Task: estimate the SG4 result for the (10-10) surface of PdNiSn [P-62m] (12.2 Å film) (remark: doubtful: it includes the strain energy of another functional's geometry).
Answer: surface energy σ 1.64 J/m²

Task: estimate the HSE06 hybrid DFT result for the (10$\bar{1}$0) surface of Sc$_{3}$RuRh$_{2}$Ga$_{3}$ intermetallic [P$\bar{6}$2m, no. 189] (thickness t = 6.3 Å) (remark: doubtful: it includes the strain energy of another functional's geometry).
Answer: surface energy σ 1.74 J/m²

Q: What does r2SCAN+rVV10 give for a cadmium stannate(110) slab [Pbam, no. 55] (thickness t = 9.7 Å)?
A: The surface energy σ is 1.52 J/m².

Task: estimate the r2SCAN+rVV10 result for a vanadium phosphide(110) slab [I4$_{1}$md, no. 109] (thickness t = 13.3 Å).
Answer: surface energy σ 2.51 J/m²

Task: estimate the DFT (PBEsol) result for a HfSn$_{2}$GeO$_{8}$(010) slab [Cmmm, no. 65] (thickness t = 10.0 Å).
Answer: surface energy σ 1.21 J/m²

Task: estimate the optPBE-vdW result for the (110) surface of gold zinc germanide (Au$_{5}$Zn$_{4}$Ge) [P4/mmm, no. 123] (thickness t = 4.5 Å) (remark: doubtful: it includes the strain energy of another functional's geometry).
Answer: surface energy σ 0.55 J/m²

Q: What does r2SCAN+SOC give for the (11$\bar{2}$0) surface of Ca$_{3}$La$_{2}$ intermetallic [R$\bar{3}$m, no. 166] (thickness t = 7.5 Å) (remark: doubtful: it includes the strain energy of another functional's geometry)?
A: The surface energy σ is 0.68 J/m².

Task: estimate the r2SCAN meta-GGA result for the (110) surface of RuRhAl$_{2}$ intermetallic [Fm$\bar{3}$m, no. 225] (thickness t = 4.2 Å).
Answer: surface energy σ 2.53 J/m²

Q: What does DFT-LDA give for the (11-20) surface of KZnP [P63/mmc] (6.1 Å film)?
A: The surface energy σ is 0.75 J/m².

Task: estimate the r2SCAN+SOC result for the (100) surface of TiTa intermetallic [P4/nmm, no. 129] (thickness t = 4.9 Å).
Answer: surface energy σ 2.11 J/m²

Q: What does DFT-LDA give for a L12 Fe$_{3}$Ni(111) slab (thickness t = 4.0 Å) (remark: doubtful: it includes the strain energy of another functional's geometry)?
A: The surface energy σ is 2.72 J/m².

Q: What does r2SCAN meta-GGA give for a copper germanium sulfide(100) slab [Imm2, no. 44] (thickness t = 9.4 Å)?
A: The surface energy σ is 0.40 J/m².

Q: What does PET-OMAD-S (machine-learned potential) give for a lead metastannate(100) slab [C2/m, no. 12] (thickness t = 18.8 Å)?
A: The surface energy σ is 0.36 J/m².

Task: estimate the DFT (PBEsol) result for the (11$\bar{2}$0) surface of Co$_{3}$Ag$_{2}$Cu$_{2}$ intermetallic [R3m, no. 160] (thickness t = 6.5 Å).
Answer: surface energy σ 1.64 J/m²

Q: What does SOGGA give for a beta-RbCrCl$_{3}$(100) slab (thickness t = 12.0 Å) (remark: not the ground state; doubtful: it includes the strain energy of another functional's geometry)?
A: The surface energy σ is 0.12 J/m².

Task: estimate the SevenNet-l3i5 (machine-learned potential) result for the (101) surface of V8Cr [I4/mmm] (11.1 Å film).
Answer: surface energy σ 2.77 J/m²

Task: estimate the DFT (PBEsol) result for a (001) slab of RbK2H2F [I4/mmm, No. 139] (8.4 Å film).
Answer: surface energy σ 0.16 J/m²

Q: What does DFT (PBEsol) give for the (001) surface of RuGa$_{2}$ intermetallic [Fddd, no. 70] (thickness t = 10.8 Å)?
A: The surface energy σ is 1.90 J/m².

Task: estimate the r2SCAN meta-GGA result for the (100) surface of strontium platinum gallium germanide (SrPt$_{2}$GaGe) [P4/nmm, no. 129] (thickness t = 6.5 Å).
Answer: surface energy σ 0.91 J/m²

Task: estimate the r2SCAN meta-GGA result for the (10-11) surface of HfTa2Nb2 [R-3m] (11.7 Å film).
Answer: surface energy σ 2.61 J/m²

Q: What does r2SCAN+SOC give for the (100) surface of yttrium iridium silicide (YIrSi$_{3}$) [I4mm, no. 107] (thickness t = 6.2 Å) (remark: doubtful: it includes the strain energy of another functional's geometry)?
A: The surface energy σ is 1.35 J/m².

Q: What does PET-OMAD-S (machine-learned potential) give for the (110) surface of Rh$_{8}$Al intermetallic [I4/mmm, no. 139] (thickness t = 11.3 Å)?
A: The surface energy σ is 2.47 J/m².

Task: estimate the EAM (force field) result for the (10-11) surface of TiMo4 [R-3m] (11.0 Å film).
Answer: surface energy σ 2.52 J/m²

Q: What does PET-OMat-S (machine-learned potential) give for the (100) surface of CoPt intermetallic [P4/nmm, no. 129] (thickness t = 10.7 Å)?
A: The surface energy σ is 2.17 J/m².